At the PET-OMat-S (machine-learned potential) level, ZrCu [#63] (+3% (100) biaxial strain) shows an energy relative to the unstrained structure of 16.57 meV per atom and an average in-plane stress (tensile positive) of 4.952 GPa.

At the MACE-MPA-0 (machine-learned potential) level, Si2N2O [Cmc21] (+3% biaxial strain in the (001) plane) shows an energy relative to the unstrained structure of 24.00 meV per atom and an average in-plane stress (tensile positive) of 10.40 GPa.

According to PET-OMAD-S+D3(BJ) (machine-learned potential), a free-standing 2D crystal of ordered Mg₀.₅Cd₀.₅Cl₂ (in-plane uniaxial ε = +1%, ⊥ shortest lattice translation) has an energy relative to the unstrained structure of 0.408 meV per atom and a 2D uniaxial stress σ (positive in tension) of 0.327 N/m.

At the optB88-vdW level, ordered ZnSn₀.₅Ge₀.₅O₃ [#146] (+2.4% (0001) biaxial strain) shows an energy relative to the unstrained structure of 13.87 meV per atom and an average in-plane stress (tensile positive) of 8.148 GPa.

According to LDA, trigonal Te [P3121] (-1% biaxial strain in the (10-10) plane) has an energy relative to the unstrained structure of 1.413 meV per atom and an average in-plane stress (tensile positive) of -0.718 GPa.

According to PBEsol, WMo [Pmm2] (-2.4% uniaxial strain along [010]) (remark: doubtful) has an energy relative to the unstrained structure of 9.467 meV per atom.

At the PBEsol level, Al₈BC₅ [#166] (uniaxial strain ε = -1.6% along [0001]) shows an energy relative to the unstrained structure of 2.616 meV per atom and an axial stress under uniaxial loading (tensile positive) of -4.303 GPa.

At the MACE-MPA-0 (machine-learned potential) level, Ru₃VZr₂Si₃ [#38] (+1.2% (001) biaxial strain) shows an energy relative to the unstrained structure of 4.087 meV per atom and an average in-plane stress (tensile positive) of 3.498 GPa.